DFT results

formula, case, method, remark, "barrier to permeation (highest point of the easiest path through the glass, relative to the free gas, median over 4 cells) [eV]", "barrier to diffusion (highest point of the easiest path through the glass, relative to the lowest site, median over 4 cells) [eV]"
amorphous-phase GeS2, one HCl molecule, r²SCAN on r²SCAN+rVV10 geometries, "not checked against measurements; a learned potential made the glass; for the intact gas, which may also react with the glass; may be too low, as a cell with no path isn't counted; in some cells the top is approximate, as no saddle converged", 0.64, 0.81